{"compound": "Al₃Ba₂FO₆", "space_group": "#2", "method": "r2SCAN + SOC", "valence spin splitting [meV]": 0.00, "valence spin splitting coefficient α [eV Å]": 0.00, "conduction spin splitting [meV]": 0.00, "conduction spin splitting coefficient α [eV Å]": 0.00}
{"compound": "Bi₂FLaO₄", "space_group": "#123", "method": "r2SCAN + SOC", "valence spin splitting [meV]": 0.00, "valence spin splitting coefficient α [eV Å]": 0.00, "conduction spin splitting [meV]": 0.00, "conduction spin splitting coefficient α [eV Å]": 0.00}
{"compound": "C₁₄H₁₇N₅O", "space_group": "#2", "method": "r2SCAN + SOC", "valence spin splitting [meV]": 0.00, "valence spin splitting coefficient α [eV Å]": 0.00, "conduction spin splitting [meV]": 0.00, "conduction spin splitting coefficient α [eV Å]": 0.00}
{"compound": "Li₂SiTe₃", "space_group": "#36", "method": "r2SCAN + SOC", "valence spin splitting [meV]": 18, "valence spin splitting coefficient α [eV Å]": 0.28, "conduction spin splitting [meV]": 9}
{"compound": "La5As2O10Cl", "space_group": "C2/m", "method": "r2SCAN + SOC", "valence spin splitting [meV]": 0.00, "valence spin splitting coefficient α [eV Å]": 0.00, "conduction spin splitting [meV]": 0.00, "conduction spin splitting coefficient α [eV Å]": 0.00}
{"compound": "Rb2Mg(H2P2O7)2·2H2O", "space_group": "P-1", "method": "r2SCAN + SOC", "valence spin splitting [meV]": 0.00, "valence spin splitting coefficient α [eV Å]": 0.00, "conduction spin splitting [meV]": 0.00, "conduction spin splitting coefficient α [eV Å]": 0.00}
{"compound": "BaPbHgO2Br2", "space_group": "Cm", "method": "r2SCAN + SOC", "valence spin splitting [meV]": 55, "valence spin splitting coefficient α [eV Å]": 0.21, "conduction spin splitting [meV]": 660}
{"compound": "thallium lead yttrium bromide (TlPb₂YBr₈)", "space_group": "#10", "method": "r2SCAN + SOC", "valence spin splitting [meV]": 0.00, "valence spin splitting coefficient α [eV Å]": 0.00, "conduction spin splitting [meV]": 0.00, "conduction spin splitting coefficient α [eV Å]": 0.00}
{"compound": "O₆SbSr₂Y", "space_group": "#148", "method": "r2SCAN + SOC", "valence spin splitting [meV]": 0.00, "valence spin splitting coefficient α [eV Å]": 0.00, "conduction spin splitting [meV]": 0.00, "conduction spin splitting coefficient α [eV Å]": 0.00}
{"compound": "ordered Ba₀.₅Sr₂.₅As₂", "space_group": "#12", "method": "r2SCAN + SOC", "valence spin splitting [meV]": 0.00, "valence spin splitting coefficient α [eV Å]": 0.00, "conduction spin splitting [meV]": 0.00, "conduction spin splitting coefficient α [eV Å]": 0.00}
{"compound": "BrCClN₂Sr₂", "space_group": "#8", "method": "r2SCAN + SOC", "valence spin splitting [meV]": 1, "conduction spin splitting [meV]": 0.00}
{"compound": "SrCaMo2O8", "space_group": "I-4m2", "method": "r2SCAN + SOC", "valence spin splitting [meV]": 0.00, "conduction spin splitting [meV]": 0.00}
{"compound": "Ca4PSe2Br", "space_group": "P2/m", "method": "r2SCAN + SOC", "valence spin splitting [meV]": 0.00, "valence spin splitting coefficient α [eV Å]": 0.00, "conduction spin splitting [meV]": 0.00, "conduction spin splitting coefficient α [eV Å]": 0.00}
{"compound": "La3CuGeSe7", "space_group": "P63", "method": "r2SCAN + SOC", "valence spin splitting [meV]": 110, "valence spin splitting coefficient α [eV Å]": 0.55, "conduction spin splitting [meV]": 1}
{"compound": "C12H13Br2N3Pd", "space_group": "P-1", "method": "r2SCAN + SOC", "valence spin splitting [meV]": 0.00, "valence spin splitting coefficient α [eV Å]": 0.00, "conduction spin splitting [meV]": 0.00, "conduction spin splitting coefficient α [eV Å]": 0.00}
{"compound": "TlClO₃ (thallium chlorate)", "space_group": "#160", "method": "r2SCAN + SOC", "valence spin splitting [meV]": 0.00, "conduction spin splitting [meV]": 34, "conduction spin splitting coefficient α [eV Å]": 0.17}
{"compound": "Na₂TeO₄ (sodium tellurate)", "space_group": "#60", "method": "r2SCAN + SOC", "valence spin splitting [meV]": 0.00, "valence spin splitting coefficient α [eV Å]": 0.00, "conduction spin splitting [meV]": 0.00, "conduction spin splitting coefficient α [eV Å]": 0.00}
{"compound": "potassium thallium indium telluride (K₂TlInTe₄)", "space_group": "#121", "method": "r2SCAN + SOC", "valence spin splitting [meV]": 10, "conduction spin splitting [meV]": 0.00, "conduction spin splitting coefficient α [eV Å]": 0.08}
{"compound": "C₉H₁₂BrNO₃S", "space_group": "#2", "method": "r2SCAN + SOC", "valence spin splitting [meV]": 0.00, "valence spin splitting coefficient α [eV Å]": 0.00, "conduction spin splitting [meV]": 0.00, "conduction spin splitting coefficient α [eV Å]": 0.00}
{"compound": "CdGeTe₄Tl₂", "space_group": "#121", "method": "r2SCAN + SOC", "valence spin splitting [meV]": 0.00, "valence spin splitting coefficient α [eV Å]": 0.06, "conduction spin splitting [meV]": 6}
{"compound": "uranium tantalum oxide (UTa₂O₈)", "space_group": "#12", "method": "r2SCAN + SOC", "valence spin splitting [meV]": 0.00, "valence spin splitting coefficient α [eV Å]": 0.00, "conduction spin splitting [meV]": 0.00, "conduction spin splitting coefficient α [eV Å]": 0.00}
{"compound": "Ge₂NbO₈Y", "space_group": "#119", "method": "r2SCAN + SOC", "valence spin splitting [meV]": 0.00, "conduction spin splitting [meV]": 0.00, "conduction spin splitting coefficient α [eV Å]": 0.06}
{"compound": "C₂₁H₁₄O₂S", "space_group": "#4", "method": "r2SCAN + SOC", "valence spin splitting [meV]": 0.00, "conduction spin splitting [meV]": 0.00}
{"compound": "zinc nickel platinum oxide (ZnNiPt₂O₆)", "space_group": "#65", "method": "r2SCAN + SOC", "valence spin splitting [meV]": 0.00, "valence spin splitting coefficient α [eV Å]": 0.00, "conduction spin splitting [meV]": 0.00, "conduction spin splitting coefficient α [eV Å]": 0.00}